First-principles data

Formula, Case, Functional, Remark, Result
a-InGaZnO₄ model prepared by cooling at 270 K/ps, "In atom (with a share of the trapped electrons; neighbours O at 2.16, 2.19 and 2.19 Å; nearest metal In at 2.85 Å; 2.6 Å from the defect) at interstitial H (charge -1; as a hydroxyl; nearest metals Ga at 2.2 Å, In at 2.6 Å, In at 2.6 Å, Zn at 2.9 Å and In at 3.4 Å)", HSE06 on r2SCAN geometries, "such values missed their lab check, which had only other elements; a learned potential made the glass; it may ionize in a larger cell; metals trap two of the electrons, and in HSE06 such forms are almost never as stable as charge +1", ¹¹⁵In quadrupole coupling C_Q (eQV_zz/h) 272 MHz; ηQ 0.57
amorphous In-Ga oxide (In:Ga = 3:1), "In atom (bonded to 5 O; 3.95 Å from the defect) at an O vacancy holding one H (charge +1; as H on metal; the missing O was bonded to 3 In; nearest metals In at 2.0 Å, In at 2.1 Å, In at 2.2 Å, In at 3.7 Å and In at 3.7 Å)", HSE06 on r2SCAN geometries, "such values missed their lab check, which had only other elements; a learned potential made the glass", ¹¹⁵In quadrupole coupling C_Q (eQV_zz/h) 189 MHz
amorphous In-Ga-Zn oxide (In:Ga:Zn = 4:1:1), "In atom (bonded to 4 O and 1 H; to 5 O without the defect; 2.23 Å from the defect) at an O vacancy holding one H (charge +1; as H on metal; the missing O was bonded to 3 In and 1 Ga; nearest metals In at 2.1 Å, Ga at 2.2 Å, In at 2.3 Å, In at 2.7 Å and Zn at 3.0 Å)", DFT-r2SCAN, "such values missed their lab check, which had only other elements; a learned potential made the glass", ¹¹⁵In quadrupole coupling C_Q (eQV_zz/h) 291 MHz; ηQ 0.70
amorphous phase of In-Ga-Zn-O with 3:1:2 cation stoichiometry, "In atom (bonded to 5 O; 3.56 Å from the defect) at an O vacancy (charge +2; the missing O was bonded to 1 In, 1 Ga and 2 Zn; nearest metals Zn at 2.0 Å, Zn at 2.3 Å, In at 2.6 Å, Ga at 2.6 Å and In at 3.3 Å)", LAK on r2SCAN geometries, "such values missed their lab check, which had only other elements; a learned potential made the glass", ¹¹⁵In quadrupole coupling C_Q (eQV_zz/h) 196 MHz
amorphous phase of In-Ga-Zn-O with 10:1:1 cation stoichiometry, "In atom (bonded to 4 O; 3.67 Å from the defect) at an O vacancy holding one H (charge -1; as H on metal; the missing O was bonded to 4 In; nearest metals In at 1.7 Å, In at 1.9 Å, In at 2.2 Å, In at 3.1 Å and In at 3.7 Å)", DFT-r2SCAN, "such values missed their lab check, which had only other elements; a learned potential made the glass; it may ionize in a larger cell; metals trap two of the electrons, and in HSE06 such forms are almost never as stable as charge +1", ¹¹⁵In quadrupole coupling C_Q (eQV_zz/h) 107 MHz; ηQ 0.87
amorphous In-Zn oxide (In:Zn = 5:1), "In atom (bonded to 5 O and 1 H; to 5 O without the defect; 2.33 Å from the defect) at interstitial H (charge -1; as H on metal; nearest metals In at 1.9 Å, In at 2.3 Å, Zn at 2.6 Å, Zn at 2.9 Å and In at 3.2 Å)", HSE06 on r2SCAN geometries, "such values missed their lab check, which had only other elements; a learned potential made the glass; usually not the lowest form at this charge", ¹¹⁵In quadrupole coupling C_Q (eQV_zz/h) -246 MHz
amorphous In-Ga-Zn oxide (In:Ga:Zn = 3:1:1), "In atom (bonded to 5 O; 3.97 Å from the defect) at an O vacancy (charge +2; the missing O was bonded to 2 In and 2 Zn; nearest metals Zn at 2.2 Å, In at 2.4 Å, In at 2.5 Å, Zn at 2.7 Å and Ga at 3.4 Å)", LAK on r2SCAN geometries, "such values missed their lab check, which had only other elements; a learned potential made the glass; the sign means little, as η is near 1", ¹¹⁵In quadrupole coupling C_Q (eQV_zz/h) -147 MHz
amorphous In-Ga oxide (In:Ga = 2:1), "In atom (neighbours O at 2.06, 2.18, 2.21, 2.34 and 2.52 Å; H at 1.76 Å; nearest metal Ga at 3.25 Å; 1.76 Å from the defect) at interstitial H (charge -1; as H on metal; nearest metals In at 1.8 Å, In at 2.2 Å, Ga at 2.3 Å, In at 2.6 Å and Ga at 3.5 Å)", LAK on r2SCAN geometries, "such values missed their lab check, which had only other elements; a learned potential made the glass; usually not the lowest form at this charge; the sign means little, as η is near 1", ¹¹⁵In quadrupole coupling C_Q (eQV_zz/h) -386 MHz; ηQ 0.96
amorphous In-Ga-Zn oxide (In:Ga:Zn = 1:2:1), "In atom (bonded to 6 O; 3.89 Å from the defect) at interstitial H (charge -1; as H on metal; nearest metals Zn at 1.6 Å, Ga at 1.8 Å, In at 3.1 Å, Ga at 3.2 Å and Ga at 3.2 Å)", LAK on r2SCAN geometries, "such values missed their lab check, which had only other elements; a learned potential made the glass; usually not the lowest form at this charge; the sign means little, as η is near 1", ¹¹⁵In quadrupole coupling C_Q (eQV_zz/h) 175 MHz
"indium zinc oxide (amorphous, 2 In per 1 Zn)", "In atom (bonded to 6 O and 1 H; to 6 O without the defect; 2.10 Å from the defect) at interstitial H (charge -1; as H on metal; nearest metals In at 1.8 Å, In at 2.1 Å, In at 2.7 Å, Zn at 3.1 Å and Zn at 3.4 Å)", LAK on r2SCAN geometries, "such values missed their lab check, which had only other elements; a learned potential made the glass; usually not the lowest form at this charge", ¹¹⁵In quadrupole coupling C_Q (eQV_zz/h) 161 MHz
amorphous phase of In-Ga-Zn-O with 3:2:1 cation stoichiometry, "In atom (bonded to 4 O; to 5 O without the defect; 2.63 Å from the defect) at an O vacancy (charge 0; the missing O was bonded to 2 In, 1 Ga and 1 Zn; nearest metals Zn at 1.7 Å, Ga at 1.7 Å, In at 2.6 Å, In at 3.0 Å and In at 3.7 Å)", LAK on r2SCAN geometries, "such values missed their lab check, which had only other elements; a learned potential made the glass", ¹¹⁵In quadrupole coupling C_Q (eQV_zz/h) -377 MHz
"indium zinc oxide (amorphous, 1 In per 1 Zn)", "In atom (bonded to 5 O; to 4 O without the defect; 2.63 Å from the defect) at interstitial H (charge -1; as a hydroxyl; nearest metals In at 2.6 Å, In at 2.7 Å, In at 2.7 Å, Zn at 2.9 Å and Zn at 3.1 Å)", DFT-r2SCAN, "such values missed their lab check, which had only other elements; a learned potential made the glass; metals trap two of the electrons, and in HSE06 such forms are almost never as stable as charge +1; includes a lasting rearrangement of the glass", ¹¹⁵In quadrupole coupling C_Q (eQV_zz/h) -287 MHz; ηQ 0.67
glassy In₂O₃, "In atom (bonded to 5 O; 3.58 Å from the defect) at an O vacancy holding one H (charge +1; as H on metal; the missing O was bonded to 3 In; nearest metals In at 2.0 Å, In at 2.2 Å, In at 2.5 Å, In at 3.2 Å and In at 3.7 Å)", HSE06 on r2SCAN geometries, "such values missed their lab check, which had only other elements; a learned potential made the glass", ¹¹⁵In quadrupole coupling C_Q (eQV_zz/h) -242 MHz
amorphous phase of In-Ga-Zn-O with 2:1:2 cation stoichiometry, "In atom (bonded to 6 O; 3.28 Å from the defect) at an O vacancy (charge +2; the missing O was bonded to 3 In and 1 Zn; nearest metals In at 2.1 Å, Zn at 2.1 Å, In at 2.3 Å, In at 2.7 Å and In at 3.3 Å)", HSE06 on r2SCAN geometries, "such values missed their lab check, which had only other elements; a learned potential made the glass", ¹¹⁵In quadrupole coupling C_Q (eQV_zz/h) -244 MHz
amorphous phase of In-Ga-Zn-O with 5:1:3 cation stoichiometry, "In atom (neighbours O at 2.11, 2.17, 2.17, 2.20 and 2.32 Å; H at 1.88 Å; nearest metal Ga at 3.11 Å; 1.88 Å from the defect) at interstitial H (charge -1; as H on metal; nearest metals In at 1.9 Å, In at 2.1 Å, Ga at 2.2 Å, Zn at 3.0 Å and Zn at 3.1 Å)", HSE06 on r2SCAN geometries, "such values missed their lab check, which had only other elements; a learned potential made the glass; usually not the lowest form at this charge", ¹¹⁵In quadrupole coupling C_Q (eQV_zz/h) -197 MHz; ηQ 0.41
"indium gallium oxide (amorphous, 1 In per 1 Ga)", "In atom (bonded to 6 O; 4.00 Å from the defect) at interstitial H (charge -1; as H on metal; nearest metals Ga at 1.7 Å, In at 2.0 Å, Ga at 3.3 Å, In at 3.3 Å and In at 3.4 Å)", DFT-r2SCAN, "such values missed their lab check, which had only other elements; a learned potential made the glass; usually not the lowest form at this charge", ¹¹⁵In quadrupole coupling C_Q (eQV_zz/h) -85 MHz; ηQ 0.79